{"compound": "CoIn4", "space_group": "Ccce", "system": "on the lattice of CoSn4", "method": "TM", "remark": "doubtful", "net magnetic moment [μB per atom]": 0.09}
{"compound": "Sc4RhIn", "space_group": "P4/mmm", "system": "on the lattice of Hf4RhIn", "method": "r2SCAN+D3(BJ)", "net magnetic moment [μB per atom]": 0.42}